Computed values

DFT-PBE predicts that Ru2CoNi3Al6 in Cmmm has a lowest zone-center optical phonon frequency (negative if imaginary) of 108.6 cm-1. DFT-PBE gives ScNbSi$_2$ in Pmn2$_1$, #31 a lowest zone-center optical phonon frequency (negative if imaginary) of 151.2 cm-1. Stillinger-Weber (force field) predicts that CdHgZn3S5 in R3m has a lowest zone-center optical phonon frequency (negative if imaginary) of 39.02 cm-1. PET-MAD-S 1.6 (machine-learned potential) gives RePtS$_2$Te$_2$ in Imm2, #44 a lowest zone-center optical phonon frequency (negative if imaginary) of 45.56 cm-1. SevenNet-l3i5+D3(BJ) (machine-learned potential) predicts that W$_3$MoS$_6$Se$_2$ in Cm, #8 has a lowest zone-center optical phonon frequency (negative if imaginary) of 55.97 cm-1. EAM (force field) gives NiCuAl$_3$ in P-3m1, #164 a lowest zone-center optical phonon frequency (negative if imaginary) of 47.76 cm-1. DFT-PBEsol gives AuCuSn2 in P-3m1 a lowest zone-center optical phonon frequency (negative if imaginary) of 83.88 cm-1. PET-OMat-S (machine-learned potential) predicts that GeSi$_2$C$_2$Sn in P3m1, #156 has a lowest zone-center optical phonon frequency (negative if imaginary) of 77.17 cm-1.